Simulation summary

Ta2W3C5 (space group P-6m2), neutral C interstitial, 40-atom cell, from the pure elements; vdW-DF3-opt2 (remark: doubtful: it includes the strain energy of another functional's geometry); formation energy: 0.19 eV
wolframite-type TaGaO4 (space group P2/c, monoclinic), nickel replacing tantalum (NiTa), 1-in-4 replacement; r2SCAN; net spin moment of the cell: 1 μB; largest spin moment on one atom: 0.332 μB
Cu2ZnSiS3Te (space group Cm), (010) surface, 11.3 Å film; PET-OMAD-S+D3(BJ) (machine-learned potential); surface energy: 0.87 J/m²
Ir5Pd intermetallic (space group P-3m1, trigonal); PET-OMAD-S (machine-learned potential); volume: 14.1 Å³ per atom
SbP (space group P-1, triclinic), 2D slab, 1-layer; r2SCAN+D3(BJ); density of states within about 0.2 eV of the Fermi level: 0.115 states/eV per atom
PuIn intermetallic (space group P4/mmm, tetragonal); PBEsol; density of states within about 0.2 eV of the Fermi level: 2.415 states/eV per atom; mean Fermi velocity: 1.694 10⁵ m/s; spin polarisation near the Fermi level: 81.89 %; largest spin moment on one atom: 5.186 μB
LaCuZnGa2 intermetallic (space group I-4m2, tetragonal); HSE06; density of states within about 0.2 eV of the Fermi level: 0.316 states/eV per atom
magnesium iron aluminum oxide MgFeAlO4 (space group Imma, orthorhombic); DD-PBE0; theoretical widest gap near the Fermi level: 4.466 eV; theoretical gap between filled and empty levels: 4.466 eV; largest spin moment on one atom: 4.138 μB
indium copper oxide InCu3O2 (space group Pccm, orthorhombic), neutral oxygen vacancy (VO), 24-atom supercell, referenced to the pure elements; PBEsol (remark: doubtful: two programs disagree under PBEsol); formation energy: 2.21 eV
Sc2AsSb (space group R-3m), Ge substituting for Sb, 1 in 7; LDA (remark: doubtful: it includes the strain energy of another functional's geometry); substitution energy: 0.69 eV
Al7PSb6 (space group I-4m2, tetragonal); r2SCAN; lattice constant a: 4.300 Å; lattice constant c: 42.45 Å
FeIr4ZnGa2 (space group P4/mmm), Ge substituting for Ga (site 1 of 2), 1 in 8; PBEsol+DMFT; largest lasting moment of a d shell in the paramagnet: 2.885 μB; largest instantaneous moment of a d shell: 3.029 μB